First-principles data

Crystal, Symmetry, Method, Remark, ΔEf [eV atom⁻¹]
tetragonal W2RuPt, #123, r2SCAN-L, -, -0.11
trigonal Hg2Sn4Se5Te, #156, LDA, doubtful: it includes the strain energy of another functional's geometry, -0.30